Calculated properties

Within HSE06 on r2SCAN+rVV10 geometries, h-BN-like ZnO with 12.5% La and 6.25% compensating vacancies on the cation sublattice, constrained to be planar (stress-free, one quasi-random Zn39La6O48 cell) (remark: this method missed its lab check) is found to have a calculated Eg (counting any defect levels) of 2.79 eV. A Te-on-O substitution in bixbyite indium oxide (charge +1, spin 1/2, about C1 symmetry, nucleus: O with 3 In at 2.18 to 2.22 Å and 1 Te at 2.25 Å, 2.25 Å from the atom with the most spin) was studied in r2SCAN on HSE06 geometries (remark: this charge is never the stable one), where its eQV_zz/h at the ¹⁷O nucleus equals -4.24 MHz and its site spin magnetisation (Voronoi-cell integration) equals 0.251 electrons. N on O's site next to Na on Zn's site in wurtzite ZnO (P63mc) (charge +2, spin 1, about C1 symmetry, nucleus: O with 4 Zn at 1.92 to 1.98 Å, 2.96 Å from the atom with the most spin) was studied in HSE06, where its Fermi contact hyperfine coupling a_iso of ¹⁷O equals -3.13 MHz, its ¹⁷O anisotropic hfi parameter (A∥ − a)/2 equals -1.52 MHz, its eQV_zz/h at the ¹⁷O nucleus equals -0.81 MHz, its EFG asymmetry (Vxx − Vyy)/Vzz equals 0.85, its site spin magnetisation (Voronoi-cell integration) equals 0.016 electrons and its net s-electron spin within the atom's projector augmented-wave sphere equals 0.001 electrons. the transition state of the gas-phase protolysis BBr(OCH3)2 + CH3OH → B(OCH3)3 + HBr (singlet path) was studied in ωB97X-D3(BJ), where its magnitude of ν_imag equals 188 cm⁻¹ and its Hirshfeld charge of the first reactant fragment equals -0.30 e.